compound & system & theory & remark & net spin on the atom (in its Voronoi cell) [electrons] \\
\hline
Si-I & Sn on a lattice site neighboring C in an interstitial position, charge +1, spin 1/2, about Cs symmetry, nucleus: C with 3 Si at 1.78 to 1.83 Å, part of the defect and with the most spin & PBEsol on HSE06 geometries & sensitive to the k-mesh & 0.184 \\